DFT results

Compound  Case  Theory  Remark  Result
monolayer GaSe on a polar monolayer of CuBiP2Se6  √3×√3 on 1×1 cells, rotated by 30°, the polar layer strained to fit, as the polar layer's dipole switches from away from GaSe to toward it  r2SCAN+rVV10  not checked against measurements  change in energy -0.40 meV/Å²; change in the electrostatic potential step (vacuum above minus below) 0.565 V; change in the mean electrostatic potential at GaSe's atoms relative to the polar layer's 0.270 V
GaSe-prototype InTe (one layer) over a polar α-In2Se3-prototype Ga2Se3 monolayer  √3×√3 on 2×2 cells, rotated by 30°, the polar layer strained to fit, as the polar layer's dipole switches from away from GaSe-type InTe to toward it  optB86b-vdW  not checked against measurements; sensitive to the choice of valence shells  change in energy 0.95 meV/Å²